First-principles data

| compound | symmetry | case | functional | remark | result |
|---|---|---|---|---|---|
| amorphous mixed oxide of indium, gallium and zinc in the atomic proportions 4:1:1 | - | O atom (bonded to 3 In and 1 Zn; 2.64 Å from the defect) at interstitial H (charge -1; as H on metal; nearest metals In at 1.9 Å, In at 2.2 Å, In at 2.5 Å, In at 2.6 Å and Zn at 3.2 Å) | r2SCAN | not checked against measurements; a learned potential made the glass; usually not the lowest form at this charge; includes a lasting rearrangement of the glass; without the cell's charged background, about 0.2 eV higher per unit of positive charge; with the core hole its sign may differ | initial-state O 1s core-level shift (CLS) from the mean O binding energy in the defect-free film -0.48 eV; initial-state O 1s core-level shift (CLS) from the same atom's binding energy in the pristine structure -0.23 eV |
| ScCo2Si2 | I4/mmm | - | r2SCAN + Boltzmann transport | this method missed its lab check | a-axis phonon-limited resistivity at 673 K 46.7 μΩ cm; c-axis phonon-limited resistivity at 673 K 22.2 μΩ cm; orientationally averaged phonon-limited resistivity at 673 K 34.2 μΩ cm |
| NiSi2 | Fm-3m, no. 225 | (100) facet, outer planes as cut: Si2/Ni/Si2/Ni at depths of 0.0/1.4/2.7/4.1 Å | RPBE//rev-vdW-DF2 | not checked against measurements | surface formation energy (at mid-range chemical potentials) 1.32 J m-2 |
| MnP-type RhSi(011) slab with one Ru-for-Si substitution 1.4 Å from its Si-terminated surface | - | lattice parameters b < a < c | rev-vdW-DF2 | - | height of Ru relative to the top atomic plane of the clean surface -1.40 Å; off-center displacement of Ru 0.40 Å; nearest-neighbor Ru–Si distance 2.34 Å; nearest-neighbor Ru–Rh distance 2.47 Å; AIM atomic charge q_Ru -0.13 e; maximum host-atom displacement 0.51 Å |
| pair of neutral S and Ta atoms in vacuum | - | lowest electronic state found, relative to the separated-atom limit | scalar-relativistic ωB97M-V | not checked against measurements; lacks spin-orbit coupling, which matters here | V(r = 1.5 Å) 9.025 eV; V(r = 1.6 Å) 3.078 eV; V(r = 1.8 Å) -3.215 eV; V(r = 2 Å) -5.263 eV |
| InGaZnO4 | P2/m, no. 10 | Ag_{Ga} defect, net charge 0, row-wise ordering of Ga and Zn atoms | r2SCAN | such values missed their lab check, which had only other elements | initial-state chemical shift of the gallium 2p binding energy for one atom 3.1 Å from the centre of the defect, referenced to the perfect lattice 0.04 eV; initial-state E_B(defective) − E_B(pristine) for Zn 2p, averaged over 2 atoms 3.1 Å from the defect center 0.10 eV; initial-state E_B(defective) − E_B(pristine) for Ga 2p, averaged over 2 atoms 3.4 Å from the defect center -0.14 eV; Zn 2p BE(defective) − BE(pristine), initial state only, 2-atom mean for the lower-valued of 2 kinds of site at 3.4 Å from the defect centre -0.09 eV; zinc 2p initial-state chemical shift in binding energy, referenced to the perfect lattice and averaged over the 2 atoms in the higher-valued of 2 distinct sets lying 3.4 Å from the centre of the defect -0.03 eV; initial-state chemical shift of the indium 3d binding energy for one atom 3.7 Å from the centre of the defect, referenced to the perfect lattice 0.08 eV |
| extra Al atom in hydrogenated amorphous silicon carbide (SiC:H) with 42% H | - | average of the lowest-energy sites of the cells | DD-PBE0 on r2SCAN geometries | not checked against measurements; the glass is a bond-switching model; a charge between them is left out, as it didn't stay on the guest | (+3/+1) thermodynamic transition level above the valence band edge 0.28 eV |
| the gas-phase dissociative electron attachment e⁻ + tBuI → CH3CICH3⁻ + CH3 | - | parent molecule: tert-butyl iodide | PBE0-D3(BJ)//ωB97X-D3(BJ) | not checked against measurements | 0 K thermochemical limit for the reaction 2.84 eV |
| θ-CuAl2 with S substituted on Al sites at the (112)[1-10] symmetric tilt grain boundary | - | areal solute density 1/0.83 nm⁻² | RPBE | not checked against measurements; the fracture surfaces are metastable | free-surface minus interface segregation energy per solute atom (Rice-Wang, negative = embrittling), with the solute at its as-cleaved surface site -1.47 eV |
| (111)-oriented CoSi2 with a bare surface ending in the atomic planes Si, Co, Si | - | C atom (bonded to 2 H and 2 C) of intact adsorbed CpH, surface coverage 0.91 nm⁻² | RPBE ΔSCF on r2SCAN+rVV10 geometries | its lab check passed, but had no case like this | C 1s core-level binding energy relative to E_F (calibrated against one experimental peak) 284.35 eV |
| the gas-phase reaction AlH2Br → AlH2 + Br | - | - | a collision-limit estimate on PBE0-D3(BJ) with Lindemann falloff | not checked against measurements | log k upper limit (base 10, k in s⁻¹) at 300 °C and 100 Pa N2 -25.8 |
| loss of one Cl atom from adsorbed SiClCH2CHCH2 to the Ni/Si-terminated NiSi(111) surface, leaving SiCH2CHCH2* and Cl* | - | - | harmonic transition-state theory on RPBE//rev-vdW-DF2 | the surface itself rearranges | log10 of the rate constant of the forward reaction in s⁻¹ at 200 °C 9.0; log10 of the rate constant of the forward reaction in s⁻¹ at 300 °C 9.7; log10 of the rate constant of the forward reaction in s⁻¹ at 400 °C 10.1 |
| Si2N2O | Cmc21 | C on N's site next to a vacancy of N, charge -1, spin 1/2, about C1 symmetry, nucleus: C with 3 Si at 1.76 Å, part of the defect, 3.06 Å from the atom with the most spin | PBEsol on HSE06 geometries | - | isotropic HFCC for ¹³C -3.05 MHz; ¹³C anisotropic hyperfine parameter b (A∥ = a + 2b) -0.52 MHz; site spin magnetisation (Voronoi-cell integration) -0.004 electrons |
| the product complex of the gas-phase silylation SiH3N(CH3)2 + SiH2Cl2 → SiH3SiHCl2 + HN(CH3)2 | - | singlet | ωB97X-D3(BJ) | - | S − ΣS(free reactants) at 298 K, 1 bar -164.6 J/(mol K); N···Si separation in the additional bonding contact between the reactants 2.23 Å; Mayer bond order of the additional N–Si bond between the two reactants 0.41; overall charge on the first reactant's atoms by Hirshfeld (stockholder) partitioning 0.08 e |
| borosilicate glass with four B to 15 Si (modelled as Si30B8O72) | - | reaction B-O + NH3 → B-NH2 + H-O of one molecule with one B-O bond, at one 1.36 Å bond picked as typical, with the attacked B bonded to 3 O, and the leaving O to 1 B and 1 Si at an angle of 145° to the bond | PBE0-D3(BJ) on r2SCAN+rVV10 geometries | barely checked against measurements; the glass is a bond-switching model; probably about 0.2 eV too low, to judge by coupled cluster on molecules | energy of the activated complex relative to the free gas and the bare glass 0.80 eV |
| amorphous mixed oxide of indium, gallium and zinc in the atomic proportions 1:1:2 | - | O atom (bonded to 2 In and 2 Zn; 3.63 Å from the defect) at interstitial H (charge -1; as a hydroxyl; nearest metals Ga at 2.5 Å, Zn at 2.8 Å, In at 2.9 Å, Ga at 3.0 Å and Zn at 3.3 Å) | r2SCAN | not checked against measurements; a learned potential made the glass; metals trap two of the electrons, and in HSE06 such forms are almost never as stable as charge +1; includes a lasting rearrangement of the glass; without the cell's charged background, about 0.2 eV higher per unit of positive charge; with the core hole its sign may differ | initial-state O 1s core-level shift (CLS) from the mean O binding energy in the defect-free film 0.05 eV; initial-state O 1s core-level shift (CLS) from the same atom's binding energy in the pristine structure 0.24 eV |